Simulation summary

Fe₄GaMn (P-1, no. 2)
functional: r²SCAN
magnetic moment: 2.31 μB per atom

ZrSiO4 (I41/amd)
functional: r²SCAN
magnetic moment: 0.00 μB per atom

Te₅Tm (Cmcm, no. 63)
functional: rev-vdW-DF2
remark: 4f moments left out
magnetic moment: 0.00 μB per atom

AgCuCdSiS4 (I-4)
functional: HSE06+D3
magnetic moment: 0.00 μB per atom

GdNiO₄Sr (I4mm, no. 107)
functional: r²SCAN
remark: the magnetic order is undecided
magnetic moment: 0.00 μB per atom

MgS₂Zn (P-4m2, no. 115)
functional: r2SCAN+rVV10
magnetic moment: 0.00 μB per atom

NNb₂O₅Y (Pnma, no. 62)
functional: r²SCAN
magnetic moment: 0.00 μB per atom

Mn₂ZrF₈·6H₂O (C2/c, no. 15)
functional: r2SCAN+U+rVV10
magnetic moment: 0.00 μB per atom

Al₈O₁₄Si (Pmc2₁, no. 26)
functional: r²SCAN
magnetic moment: 0.00 μB per atom

Ca3Al3SbSi2O14 (P321)
functional: r²SCAN
magnetic moment: 0.00 μB per atom

AgInTe2 (I-42d)
functional: r²SCAN
magnetic moment: 0.00 μB per atom

Hg₃Te₄Zn (I-42m, no. 121)
functional: r2SCANh
magnetic moment: 0.00 μB per atom

Ba₂CuO₆Se (I4/mmm, no. 139)
functional: HSE
magnetic moment: 0.00 μB per atom

Ni2HfSi (Pnma)
functional: r²SCAN
magnetic moment: 0.00 μB per atom

HgMgTe₂ (R3m, no. 160)
functional: r²SCAN
magnetic moment: 0.00 μB per atom

Nb₅O₉Sr₂ (P4/mmm, no. 123)
functional: GGA-PBEsol
magnetic moment: 0.00 μB per atom